First-principles data

At the HSE06 with r²SCAN's spin-orbit shift level, the 2D heterostructure WSeS/PtSe<sub>2</sub> shows a calculated band gap of PtSe<sub>2</sub> of 1.74 eV and a calculated band gap of WSeS of 1.90 eV.
According to r²SCAN+rVV10 with HSE06 band edges, InP(110) on top of CaS(100) has a ΔE<sub>v</sub> (InP relative to CaS) of 1.28 eV and a ΔE<sub>c</sub> (InP relative to CaS) of -0.733 eV.
At the r²SCAN+rVV10 with HSE06 band edges level, P63/mmc TiSe(10-10) on I-42d AgAlSe2(110) (remark: this method failed a lab check: a barrier's change between two metals on one substrate) shows a Schottky barrier height for electrons of 0.271 eV and a Schottky barrier height for holes of 2.04 eV.
According to r²SCAN+rVV10, Sc3SbTe2 (R-3m) has a formation enthalpy of -1.3 eV/atom.
According to r²SCAN+rVV10, MgPd(110) on Ir(110) has a work of separation W<sub>sep</sub> of 3.65 J/m2, a shortest nearest-neighbor distance across the interface of 2.58 Å and a work function difference (MgPd minus Ir) of -0.873 eV.
According to r²SCAN+rVV10, Li(100) on Hf<sub>3</sub>Ge(100), fit 2 has a work of separation W<sub>sep</sub> of 1.91 J/m2, a shortest nearest-neighbor distance across the interface of 2.54 Å and a work function difference (Li minus Hf<sub>3</sub>Ge) of -1.15 eV.
According to r²SCAN+rVV10, TiRu(110) on Cu(110), fit 2 has a work of separation W<sub>sep</sub> of 3.87 J/m2, a shortest nearest-neighbor distance across the interface of 2.50 Å and a work function difference (TiRu minus Cu) of 0.0382 eV.
At the r²SCAN+rVV10 level, Pd(111) on LaAlO3(11−20) (rhombohedral perovskite structure) (remark: this method failed a lab check: a work of adhesion's change between two substrates) shows a work of separation W<sub>sep</sub> of 1.37 J/m2, a metal–substrate work of adhesion W<sub>a</sub> (not exceeding 2σ_metal) of 1.37 J/m2 and a wetting angle of 106 °.
At the r²SCAN+rVV10 with HSE06 band edges level, C2/m Ga4GeO8(001) on F-43m InP(110) shows a ΔE<sub>v</sub> (Ga<sub>4</sub>GeO<sub>8</sub> relative to InP) of -2.61 eV and a ΔE<sub>c</sub> (Ga<sub>4</sub>GeO<sub>8</sub> relative to InP) of 0.258 eV.
According to r²SCAN, IrTa/a-HfSiO<sub>4</sub> (remark: a learned potential made the glass; this method failed a lab check: effective work function on HfO₂) has an effective work function (EWF) of 4.13 eV.
According to r²SCAN+rVV10 with HSE06 band edges, monolayer antimonene on Ta(110) (remark: this method failed a lab check: a barrier's change between two contacts, against spectra) has a Schottky barrier height for electrons of 0.789 eV and a Schottky barrier height for holes of 0.681 eV.
According to r²SCAN+rVV10 with HSE06 band edges, Ni(110)/single-layer SnS (remark: the sheet didn't stay whole; this method failed a lab check: a barrier's change between two contacts, against spectra) has a Schottky barrier height for electrons of 0.670 eV and a Schottky barrier height for holes of 1.47 eV.
At the r²SCAN+rVV10 level, Mo(110) on In2O3(110) (bixbyite structure) shows an equilibrium interface separation d<sub>eq</sub> of 1.23 Å.
At the r²SCAN+rVV10 level, ZrS<sub>3</sub>(001) on SrTiO<sub>3</sub>(100) shows a work of separation W<sub>sep</sub> of 0.416 J/m2 and a shortest nearest-neighbor distance across the interface of 3.09 Å.
At the r²SCAN+rVV10 level, Fm-3m TiN(100) on R-3c NaNO3(11-20) shows a shortest nearest-neighbor distance across the interface of 1.70 Å and an interface dipole potential step ΔV of -0.852 eV.
According to r²SCAN+rVV10, the Mo(110)–Ti-terminated Ti<sub>2</sub>SnC(0001) (211 MAX type) interface has a work of separation W<sub>sep</sub> of 4.78 J/m2, a metal–substrate work of adhesion W<sub>a</sub> (not exceeding 2σ_metal) of 4.78 J/m2, a wetting angle of 65.2 ° and an equilibrium interface separation d<sub>eq</sub> of 2.39 Å.
According to r²SCAN+rVV10, Fm-3m Au(111) on P63/mmc Ru(0001), fit 4 has a work of separation W<sub>sep</sub> of 3.22 J/m2, a shortest nearest-neighbor distance across the interface of 2.67 Å and a work function difference (Au minus Ru) of 0.266 eV.
At the r²SCAN+rVV10 with HSE06 band edges level, CdSnAs<sub>2</sub>(110) on top of SiC(110) (F-43m) shows a ΔE<sub>v</sub> (CdSnAs<sub>2</sub> relative to SiC) of 1.21 eV and a ΔE<sub>c</sub> (CdSnAs<sub>2</sub> relative to SiC) of -0.825 eV.
According to r²SCAN+rVV10, Ba<sub>4</sub>Ta<sub>2</sub>O<sub>9</sub>(10-10) on Cu<sub>3</sub>TaTe<sub>4</sub>(110) has a work of separation W<sub>sep</sub> of 0.574 J/m2, a shortest nearest-neighbor distance across the interface of 1.87 Å and an interface dipole potential step ΔV of -1.87 eV.
According to r²SCAN+rVV10 with HSE06 band edges, an Ag(111) contact to BeSe(110) (remark: this method failed a lab check: a barrier's change between two metals on one substrate) has a Schottky barrier height for electrons of 1.42 eV and a Schottky barrier height for holes of 1.91 eV.
At the r²SCAN+rVV10 level, NdGa<sub>2</sub>(10-12) on TiN(100) shows a work of separation W<sub>sep</sub> of 1.66 J/m2, a shortest nearest-neighbor distance across the interface of 2.03 Å and a work function difference (NdGa<sub>2</sub> minus TiN) of 1.50 eV.
According to r²SCAN+rVV10 with HSE06 band edges, NiTiO<sub>3</sub>(0001) on top of AlSb(111)B has a ΔE<sub>v</sub> (NiTiO<sub>3</sub> relative to AlSb) of -2.62 eV and a ΔE<sub>c</sub> (NiTiO<sub>3</sub> relative to AlSb) of -0.00778 eV.
According to r²SCAN+rVV10 with HSE06 band edges, an Al(111) contact to La<sub>2</sub>Zr<sub>2</sub>O<sub>7</sub>(110), fit 2 (remark: this method failed a lab check: a barrier's change between two metals on one substrate) has a Schottky barrier height for electrons of 1.45 eV and a Schottky barrier height for holes of 4.10 eV.
According to r²SCAN+rVV10, monoclinic HfZrO<sub>4</sub>(10-2) [ferroelectric hafnia (210)] on Si<sub>2</sub>N<sub>2</sub>O(100), fit 3 has a shortest nearest-neighbor distance across the interface of 1.68 Å.